Calculated properties

[r2SCAN ΔSCF on r2SCAN+rVV10 geometries] bare Mo(110) slab, N atom (bonded to 3 F, and to Mo of the surface) of intact adsorbed NF3, adsorbed at an areal density of 0.89/nm² (remark: its lab check passed, but had no case like this; at best metastable, as a reacted form is lower): N 1s core-level binding energy (CLBE, Fermi-level reference, aligned to one measured peak) = 404.80 eV
[HSE06 ΔSCF on r2SCAN+rVV10 geometries] Si0.5Ge0.5(100)-(2×1), with one H on each dimer atom, N atom (in C6H18N3Zr; bonded to 2 C and Zr; one of 3 alike) of the adsorbed product of the step Si-H* + Zr(NMe2)4 → Si-Zr(NMe2)3* + HNMe2, coverage 0.82 per nm² (remark: its lab check passed, but had no case like this; one random arrangement of the alloy; the product may have lower forms): E_B(N 1s) (adsorbate-free surface E_vac = 0, calibrated to one experimental line) = 402.86 eV
[PBEsol ΔSCF on r2SCAN+rVV10 geometries] a-SiO2 (4.1 OH/nm²), N atom (in C10H31N5Ta; bonded to 2 C and Ta; one of 4 alike) of reacted Ta(NMe2)5 (turned into C10H31N5Ta (with H from the slab, on O)), adsorbed at an areal density of 0.69/nm² (remark: its lab check passed, but had no case like this; one small patch, and a learned potential made the glass; the surface is metastable, as it has a lower form; other products may be lower): E_B(N 1s) (adsorbate-free surface E_vac = 0, calibrated to one experimental line) = 402.90 eV
[PBEsol ΔSCF on r2SCAN geometries] TiN(111)/Hf0.5Zr0.5O2 (orthorhombic)/TiN(111) + 5.6 O/nm², mean line of the regular N atoms inside the electrode in a stack (remark: one small model of the interface; the oxide has a head-to-head domain wall): N 1s core-electron binding energy (CEBE) from the Fermi level, with one-line calibration to experiment = 397.24 eV
[r2SCAN ΔSCF on r2SCAN+rVV10 geometries] bare Ru(0001) slab, N atom (bonded to 2 C and Ti) of intact adsorbed Ti(NMe2)4, adsorbed at an areal density of 0.99/nm² (remark: its lab check passed, but had no case like this; the hole is probably overscreened in this small cell; a charge-transfer final state, so the main line may lie higher): N 1s core-level binding energy (CLBE, Fermi-level reference, aligned to one measured peak) = 397.78 eV
[HSE06 ΔSCF on r2SCAN+rVV10 geometries] β-Si3N4 (0001) facet functionalized with NH2 at 6.0/nm² and NH at 6.0/nm², N atom (in F5H5HfN3W; bonded to W and Hf; accepting an H bond from N) of the adsorbed product of the step Hf-N-H* + WF6 → Hf-N-WF5* + HF (earlier: HfCl4 binds at N-H and loses Cl as HCl, then NH3 replaces the grafted group's Cl with NH2, releasing HCl (three times)), adsorbed at an areal density of 0.67/nm² (remark: its lab check passed, but had no case like this; the product may have lower forms): E_B(N 1s) (adsorbate-free surface E_vac = 0, calibrated to one experimental line) = 400.67 eV, N 1s relative binding energy (substrate line set to zero) = 0.24 eV
[PBEsol ΔSCF on r2SCAN+rVV10 geometries] Si(100)-(2×1), with one NH2 and one H on each dimer, and every NH2 on the same side of the row, surface N atom (bonded to 2 H and Si, and to In of the adsorbate; donating an H bond to N; 0.1 Å below the adsorbate-free surface's top heavy atom) beside intact adsorbed InMe3, coverage 0.85 per nm² (remark: its lab check passed, but had no case like this): E_B(N 1s) (adsorbate-free surface E_vac = 0, calibrated to one experimental line) = 402.77 eV
[PBEsol ΔSCF on r2SCAN+rVV10 geometries] (NH2 + H)/GaN(10-10) (one Ga-NH2 bond per top Ga, one N-H bond per top N), surface N atom (bonded to 4 Ga; 2.7 Å below the surface's top heavy atom; one of 6 alike) (remark: its lab check passed, but had no case like this): N 1s core-electron binding energy (CEBE) relative to vacuum after calibration to a single measured line = 401.30 eV, N 1s relative binding energy (substrate line set to zero) = 0.06 eV